{"formula": "pyrite-type SiP2", "case": "neutral missing Si atom (v_Si), 24 atoms/cell", "xc": "PBEsol", "D(E) averaged from about 0.4 eV below to about 0.4 eV above EF [states/eV per atom]": 0.306}
{"formula": "VRh2Sn", "sg": "I4/mmm", "case": "(100) surface, 4.0 Å film", "xc": "PBEsol", "total magnetic moment per atom [Bohr magnetons per atom]": 0.0}
{"formula": "ordered InBr0.5Cl0.5", "case": "nanosheet", "xc": "HSE06@PBE", "theoretical band gap [eV]": 2.9}
{"formula": "BaSrHf2O6", "sg": "Cmmm", "case": "neutral O interstitial, 30-atom cell", "xc": "HSE06@PBE", "theoretical electronic gap between occupied and empty levels [eV]": 2.677, "total spin moment per cell [μB]": 2, "maximum local spin moment [μB]": 0.703}
{"formula": "Si2N2O", "sg": "Cmc21", "case": "(110) surface, 4.7 Å film", "xc": "HSE06@PBE", "electron affinity [eV]": 3.0}
{"formula": "RbTlSnF6(11-20) surface", "sg": "P3m1, no. 156", "case": "12.4 Å slab", "xc": "r2SCAN", "valence band maximum below the vacuum level [eV]": 7.9}
{"formula": "Au", "sg": "Fm-3m", "case": "(110) surface, 17.3 Å film", "xc": "PBEsol+D3(BJ)", "remark": "doubtful: it includes the strain energy of another functional's geometry", "surface energy per unit area [J m-2]": 2.0, "measured": "Au (Fm-3m): mean surface energy = 1.39 J/m² (at melting point)"}
{"formula": "epsilon-GaTe", "sg": "P-6m2, no. 187", "case": "nanosheet, 3 layers thick", "xc": "PET-OMAD-S+D3(BJ) (machine-learned potential)", "energy of cleavage [J m-2]": 0.5}
{"formula": "Ta2WMo2", "sg": "C2/m", "xc": "PET-OMAD-S (machine-learned potential)", "mean atomic volume [Å³ per atom]": 16}
{"formula": "ordered SnSe1.25S0.75", "sg": "P1, no. 1", "xc": "LDA", "mean atomic volume [Å³ per atom]": 27}
{"formula": "NiFe(110) surface", "sg": "P4mm, no. 99", "case": "7.1 Å slab", "xc": "RPBE", "vacuum work function [eV]": 3.9}
{"formula": "ordered W0.5Mo0.5Si2(110) surface", "sg": "C2/m, no. 12", "case": "11.8 Å slab", "xc": "AM05", "remark": "doubtful: it includes the strain energy of another functional's geometry", "surface energy per unit area [J m-2]": 2.6}